PbRuTeO6 (P312, no. 149), -1% (0001) biaxial strain / DFT-HSE06 / a-axis length 5.182 angstrom / length of lattice vector c 5.475 angstrom / crystallographic density D_x 6.938 g/cm³ / average distance from each atom to its closest neighbor 2.004 angstrom / shortest Te nearest-neighbour distance 1.927 angstrom / longest center-to-vertex distance in the Te coordination polyhedron 1.927 angstrom
BaAgSeF (P4/nmm, no. 129) / M06-SX / computed band gap 2.4 eV
KRbTl2O2 (Cm), -2.4% biaxial strain in the (010) plane / DFT-r2SCAN (remark: without LO-TO splitting) / top zone-centre optical mode 380 cm^-1
BaHfBi2O8 (C2/m, no. 12) / DFT-PBEsol / lowest zone-center optical phonon frequency (negative if imaginary) 53.99 cm^-1